Computed values

compound & space group & case & method & remark & theoretical smallest direct gap [eV] \\
\hline
trigonal SnGeSi10 & P3m1 & - & sX-LDA & doubtful: the gap is so narrow that the bands may be crossed or inverted & 0.633 \\
In4GaAlN6 & P3 & +3% shear strain between [11-20] and [1-100] & HSE06@PBE & - & 1.347 \\
tetragonal Sr3Ga2Cu2O5Se2 & I4/mmm & ε_[100] = -0.5%, uniaxial & HSE06 & - & 1.090 \\
orthorhombic MgHgZn3S5 & Imm2 & - & r2SCAN & - & 1.823 \\